Ga<sub>4</sub>MnSe<sub>8</sub>Zn (space group P-4) was studied in r2SCAN+rVV10, where its m<sub>e</sub>* in the ab plane equals 0.26 mₑ and its m<sub>e</sub>* along c equals 0.31 mₑ. Within r2SCAN+rVV10, Tl2PbCeSe4 (space group P2/m) is found to have a b-axis electron effective mass of 6.6 mₑ and a conduction-band effective mass along the [101] axis of 27 mₑ. Within r2SCAN+rVV10, AsO<sub>2</sub> (space group Pnma) is found to have a b-axis electron effective mass of 0.61 mₑ, a m<sub>e</sub>* along c of 1.1 mₑ and an effective mass of electrons along the crystallographic a axis of 2.3 mₑ. Within r2SCAN+U, BiFeO<sub>3</sub> (space group R3m) is found to have a m<sub>e</sub>* in the ab plane of 2.0 mₑ and a m<sub>e</sub>* along c of 2.7 mₑ. O<sub>7</sub>P<sub>2</sub>Sb (space group P2<sub>1</sub>/c) was studied in r2SCAN, where its effective mass m<sub>n</sub>* for electrons 11° away from the c axis equals 1.5 mₑ, its m<sub>e</sub>* (11° from a*) equals 2.6 mₑ and its b-axis electron effective mass equals 3.7 mₑ. Within r2SCAN+rVV10, C<sub>11</sub>H<sub>18</sub>N<sub>2</sub>O<sub>2</sub> (space group P-1) is found to have an effective mass of electrons along the crystallographic a axis of 9.2 mₑ and an effective mass m<sub>n</sub>* for electrons 3° away from the c axis of 48 mₑ. Within r2SCAN+rVV10, C<sub>13</sub>H<sub>18</sub>BrNO<sub>2</sub>S (space group P-1) is found to have an effective mass m<sub>n</sub>* for electrons 8° away from the c axis of 3.1 mₑ, a m<sub>e</sub>* (5° from a*) of 9.2 mₑ and an electron effective mass at 8° from the normal to the ac plane of 13 mₑ. AlMnO<sub>8</sub>W<sub>2</sub> (space group Pc) was studied in r2SCAN+U, where its m<sub>e</sub>* (14° from c*) equals 4.5 mₑ, its b-axis electron effective mass equals 5.0 mₑ and its effective mass m<sub>n</sub>* for electrons 14° away from the a axis equals 7.0 mₑ. Within r2SCAN, O<sub>8</sub>P<sub>2</sub>SnTc (space group C2/m) is found to have a m<sub>e</sub>* along c of 3.2 mₑ, a b-axis electron effective mass of 5.2 mₑ and an effective mass of electrons along the crystallographic a axis of 12 mₑ. Within r2SCAN+rVV10, Ba<sub>2</sub>BiS<sub>5</sub>Sb (space group Cmc2<sub>1</sub>) is found to have a b-axis electron effective mass of 0.38 mₑ, an effective mass of electrons along the crystallographic a axis of 0.59 mₑ and a m<sub>e</sub>* along c of 1.1 mₑ. Br<sub>7</sub>Na<sub>2</sub>RbSn<sub>2</sub> (space group Imm2) was studied in r2SCAN+rVV10, where its effective mass of electrons along the crystallographic a axis equals 0.14 mₑ, its m<sub>e</sub>* along c equals 0.41 mₑ and its b-axis electron effective mass equals 7.3 mₑ. Within r2SCAN, Na2CaOsO6 (space group P21/c) is found to have an effective mass m<sub>n</sub>* for electrons 6° away from the a axis of 0.73 mₑ, a b-axis electron effective mass of 0.76 mₑ and a m<sub>e</sub>* (6° from c*) of 1.7 mₑ.